Pca2₁ HfO₂ with 6.25% La on cation sites, compensated by vacancies on 1.56% of O sites ((111)-oriented film at 0% epitaxial strain, biaxial, one Hf₃₀La₂O₆₃ special quasirandom structure, uniform switching in which polar layers become spacers and vice versa) was studied in DFT-LDA (remark: the same calculation in r2SCAN+rVV10 missed its lab check; another path to the same state is lower; real films switch at far lower fields), where its intrinsic coercive field from the path's steepest slope (forward) equals 13.7 MV/cm and its intrinsic coercive field from the path's steepest slope (backward) equals 6.9 MV/cm.

Within r2SCAN meta-GGA, HfO₂:(La,Ta) in the polar Pca2₁ phase, on 6.25% and 6.25% of cation sites respectively (Hf₂₈La₂Ta₂O₆₄ SQS (one configuration), (001) film strained biaxially by -2%, collective polarization reversal, anions crossing the cation planes, Pbcm-mediated) (remark: the same calculation in r2SCAN+rVV10 missed its lab check; real films switch at far lower fields) is found to have an intrinsic coercive field from the path's steepest slope (forward) of 18.1 MV/cm and an intrinsic coercive field from the path's steepest slope (backward) of 16.3 MV/cm.

Within DFT (PBEsol), polar o-phase Hf₀.₅Zr₀.₅O₂ (Pca2_1) doped with Mg on 3.12% of cation sites, with 1.56% of the O sites vacant for charge compensation and a further 1.56% vacant uncompensated (cell relaxed to zero stress, single Zr₁₆Hf₁₅MgO₆₂ SQS, all units switched together via the tetragonal structure) (remark: the same calculation in r2SCAN+rVV10 missed its lab check; real films switch at far lower fields) is found to have an intrinsic coercive field from the path's steepest slope (forward) of 9.2 MV/cm and an intrinsic coercive field from the path's steepest slope (backward) of 10.4 MV/cm.

Within DFT (PBEsol), ZrO₂:(Sc,V) in the polar Pca2₁ phase, on 9.38% and 9.38% of cation sites respectively (cell relaxed to zero stress, single Zr₂₆Sc₃V₃O₆₄ SQS, all units switched together via the tetragonal structure) (remark: the same calculation in r2SCAN+rVV10 missed its lab check; real films switch at far lower fields) is found to have an intrinsic coercive field from the path's steepest slope (forward) of 6.2 MV/cm and an intrinsic coercive field from the path's steepest slope (backward) of 9.4 MV/cm.

o-HfO₂ (Pca2₁, polar) with 1.56% of O sites vacant and uncompensated ((001) film, 0% biaxial strain, Hf₃₂O₆₃ supercell, uniform switching with O crossing the cation planes via Pbcm) was studied in r2SCAN meta-GGA (remark: the same calculation in r2SCAN+rVV10 missed its lab check; real films switch at far lower fields), where its intrinsic coercive field from the path's steepest slope (forward) equals 18.3 MV/cm and its intrinsic coercive field from the path's steepest slope (backward) equals 18.3 MV/cm.

titanium-doped HfO₂ in the polar Pca2_1 phase, Ti on 12.5% of cation sites (Hf₂₈Ti₄O₆₄ SQS (one configuration), (111) film strained biaxially by 0%, collective polarization reversal, anions crossing the cation planes, Pbcm-mediated) was studied in r²SCAN+rVV10 (remark: this method missed its lab check; real films switch at far lower fields), where its intrinsic coercive field from the path's steepest slope (forward) equals 15.4 MV/cm and its intrinsic coercive field from the path's steepest slope (backward) equals 15.8 MV/cm.

Within DFT (PBEsol), Pca2₁ Hf₀.₅Zr₀.₅O₂ with 6.25% Eu on cation sites, compensated by vacancies on 1.56% of O sites (zero stress, single Hf₁₅Zr₁₅Eu₂O₆₃ SQS, homogeneous polarization switching via Pbcm, O ions crossing the cation planes) (remark: the same calculation in r2SCAN+rVV10 missed its lab check; real films switch at far lower fields) is found to have an intrinsic coercive field from the path's steepest slope (forward) of 17.4 MV/cm and an intrinsic coercive field from the path's steepest slope (backward) of 16.4 MV/cm.

N-substituted o-HfO₂ (Pca2₁, polar) with N on 3.12% of anion sites and compensating vacancies on 1.56% of O sites ((001) film, 0% biaxial strain, Hf₃₂O₆₁N₂ supercell, uniform switching with O crossing the cation planes via Pbcm) was studied in r2SCAN meta-GGA (remark: the same calculation in r2SCAN+rVV10 missed its lab check; real films switch at far lower fields), where its intrinsic coercive field from the path's steepest slope (forward) equals 20.5 MV/cm and its intrinsic coercive field from the path's steepest slope (backward) equals 19.5 MV/cm.

wurtzite AlN co-doped with Mg (25% of cation sites) and Ta (12.5% of cation sites) ((0001) film, -3% biaxial strain, Al₃₀Mg₁₂Ta₆N₄₈ SQS cell, homogeneous polarization switching via the h-BN-like structure) was studied in r²SCAN+rVV10 (remark: this method missed its lab check; real films switch at far lower fields), where its intrinsic coercive field from the path's steepest slope (forward) equals 38.2 MV/cm and its intrinsic coercive field from the path's steepest slope (backward) equals 36.3 MV/cm.

Within r²SCAN+rVV10, Pca2₁ Hf₀.₅Zr₀.₅O₂ with 6.25% Tb on cation sites, compensated by vacancies on 1.56% of O sites (zero stress, single Hf₁₅Zr₁₅Tb₂O₆₃ SQS, homogeneous polarization switching via Pbcm, O ions crossing the cation planes) (remark: this method missed its lab check; real films switch at far lower fields) is found to have an intrinsic coercive field from the path's steepest slope (forward) of 17.1 MV/cm and an intrinsic coercive field from the path's steepest slope (backward) of 15.9 MV/cm.

Within DFT-LDA, wurtzite AlN co-doped with Zn (16.7% of cation sites) and Si (16.7% of cation sites) ((0001) film, -2% biaxial strain, Al₃₂Zn₈Si₈N₄₈ SQS cell, homogeneous polarization switching via the h-BN-like structure) (remark: the same calculation in r2SCAN+rVV10 missed its lab check; real films switch at far lower fields) is found to have an intrinsic coercive field from the path's steepest slope (forward) of 51.9 MV/cm and an intrinsic coercive field from the path's steepest slope (backward) of 53.6 MV/cm.

Pca2₁ Hf₀.₅Zr₀.₅O₂ with 12.5% Sc on cation sites, compensated by vacancies on 3.12% of O sites ((001)-oriented film at +2% epitaxial strain, biaxial, one Hf₁₄Zr₁₄Sc₄O₆₂ special quasirandom structure, uniform switching through the t-phase) was studied in r2SCAN meta-GGA (remark: the same calculation in r2SCAN+rVV10 missed its lab check; the tetragonal structure is distorted; real films switch at far lower fields), where its intrinsic coercive field from the path's steepest slope (forward) equals 6.6 MV/cm and its intrinsic coercive field from the path's steepest slope (backward) equals 10.4 MV/cm.

Se-substituted polar orthorhombic ZrO₂ (Pca2_1) with Se on 1.56% of the anion sites (tetragonal-phase-mediated homogeneous ferroelectric switching, Zr₃₂O₆₃Se supercell, zero external stress) was studied in DFT-LDA (remark: the same calculation in r2SCAN+rVV10 missed its lab check; the tetragonal structure is distorted; real films switch at far lower fields), where its intrinsic coercive field from the path's steepest slope (forward) equals 12.7 MV/cm and its intrinsic coercive field from the path's steepest slope (backward) equals 12.9 MV/cm.

Within DFT-LDA, Pca2₁ ZrO₂ with 6.25% La on cation sites, compensated by vacancies on 1.56% of O sites (Zr₃₀La₂O₆₃ SQS (one configuration), (001) film strained biaxially by 0%, collective polarization reversal, anions crossing the cation planes, Pbcm-mediated) (remark: the same calculation in r2SCAN+rVV10 missed its lab check; real films switch at far lower fields) is found to have an intrinsic coercive field from the path's steepest slope (forward) of 15.3 MV/cm and an intrinsic coercive field from the path's steepest slope (backward) of 14.8 MV/cm.

Within r²SCAN+rVV10, wurtzite GaN co-doped with Zn (8.33% of cation sites) and Ti (8.33% of cation sites) ((0001) film, +2% biaxial strain, Ga₄₀Zn₄Ti₄N₄₈ SQS cell, homogeneous polarization switching via the h-BN-like structure) (remark: this method missed its lab check; real films switch at far lower fields) is found to have an intrinsic coercive field from the path's steepest slope (forward) of 29.8 MV/cm and an intrinsic coercive field from the path's steepest slope (backward) of 29.3 MV/cm.

Pca2₁ ZrO₂ with 6.25% Er on cation sites, compensated by vacancies on 1.56% of O sites ((111)-oriented film at 0% epitaxial strain, biaxial, one Zr₃₀Er₂O₆₃ special quasirandom structure, uniform switching in which polar layers become spacers and vice versa) was studied in r2SCAN meta-GGA (remark: the same calculation in r2SCAN+rVV10 missed its lab check; real films switch at far lower fields), where its intrinsic coercive field from the path's steepest slope (forward) equals 7.5 MV/cm and its intrinsic coercive field from the path's steepest slope (backward) equals 6.1 MV/cm.